DFT results

Compound & Space group & Method & Formation energy from the elements [eV/atom] & experimental value \\
\hline
CeTbAgS4 & Imma, #74 & r2SCAN+rVV10 & -1.72 & - \\
Na3Cu2IrO6 & C2/m & r2SCAN+U & -1.27 & - \\
Mn3Pt12Zn & P4/mmm, #123 & DFT-r2SCAN & -0.48 & - \\
NbIr5 & Cmmm, #65 & DFT-r2SCAN & -0.42 & - \\
FePt2 & C2/m, #12 & DFT-r2SCAN & -0.24 & - \\
Cs3PuSb2Te6 & C2/m, #12 & r2SCAN+rVV10 & -0.90 & - \\
BaO & P63/m & r2SCAN+rVV10 & -2.62 & BaO (cubic, Fm-3m): formation enthalpy -548.1 kJ/mol (298 K) \\
Ba3Hf2Se7 & Cmmm, #65 & r2SCAN+rVV10 & -1.91 & - \\
Ba6Sr2Cu7CoO24 & Pmm2, #25 & DFT-r2SCAN & -1.53 & - \\
TlAuI2Cl2 & C2/c, #15 & r2SCAN+rVV10 & -0.54 & - \\
BaAg2BiSb & P4/nmm, #129 & r2SCAN+rVV10 & -0.56 & - \\
Y3Ga4Al2 & C2/m, #12 & DFT-r2SCAN & -0.69 & - \\
Cs3Y3PuS8 & R-3m, #166 & r2SCAN+rVV10 & -2.10 & - \\
Rb2Tl2ZnF6 & C2/m, #12 & DFT-r2SCAN & -2.42 & - \\
SrCuP2 & Cmcm, #63 & DFT-r2SCAN & -0.70 & - \\
CaCd3O4 & Pm-3m, #221 & DFT-r2SCAN & -1.76 & - \\
W2NiB2 & Immm, #71 & DFT-r2SCAN & -0.46 & - \\
Rh6ZnAl5 & Cmmm, #65 & DFT-r2SCAN & -1.09 & - \\
CrPd12Sb3 & P4/mmm, #123 & DFT-r2SCAN & -0.32 & - \\
CeVO4F & C2/m & DFT-r2SCAN & -3.18 & - \\
ordered RhIn0.5Al0.5 & P4/mmm, #123 & DFT-r2SCAN & -0.82 & - \\
MgCdS2 & P-4m2 & DFT-r2SCAN & -1.23 & - \\
TlCuFeF6 & C2, #5 & r2SCAN+U & -2.21 & - \\
CaLaRu2Sn2 & P4mm & DFT-r2SCAN & -0.53 & - \\
ordered Rb0.5Li1.5Se & C2/m, #12 & DFT-r2SCAN & -1.37 & - \\
Fr2CrI6 & Fm-3m, #225 & r2SCAN+U+rVV10 & -1.02 & - \\
Cs2TmLuO4 & P-3m1, #164 & DFT-r2SCAN & -2.91 & - \\
Ag4SBr2 & P2_1/m, #11 & r2SCAN+rVV10 & -0.23 & - \\
MnIr5 & P2/m, #10 & DFT-r2SCAN & -0.16 & - \\
Zr6CuO & P-1, #2 & DFT-r2SCAN & -0.72 & - \\
CeAm2O6 & P-3m1 & DFT-r2SCAN & -3.29 & - \\
BaFe2Nb2(PO4)6 & R3, #146 & r2SCAN+U & -2.61 & - \\